crystal & system & method & ruthenium–carbon distance [Å] & center-to-ligand d_min(Ru–Cl) [Å] & longest centre–ligand distance r_max(Ru–Cl) [Å] & narrowest C–Ru–Cl angle [deg] & θ_max(C–Ru–Cl) [deg] & θ_Cl-Ru-Cl [deg] \\
\hline
gaseous RuMeCl2⁻ & triplet, anion of: dichloro(methyl)ruthenium & ωB97X-D3(BJ) & 2.016 & 2.323 & 2.335 & 94 & 100 & 166 \\